First-principles data

formula & symmetry & measured & method & a-axis lattice constant [Å] & lattice constant c [Å] \\
\hline
α-iron sesquioxide & R-3c & a = 5.038 Å (hematite, powder, natural sample, XRD Rietveld refinement) & rVV10 & 5.028 & 13.882 \\